Ga6AlSb7 [P1], neutral Ga vacancy (VGa) (site 4 of 6), relative to the pure elements, supercell of 28 atoms
functional: r²SCAN+SOC
remark: doubtful: it includes the strain energy of another functional's geometry
defect formation enthalpy ΔH_f: 2.46 eV

WMoCu2Al8 [P312], neutral B interstitial, 36-atom cell, from the pure elements
functional: DFT (LDA)
remark: doubtful: it includes the strain energy of another functional's geometry
defect formation enthalpy ΔH_f: 0.20 eV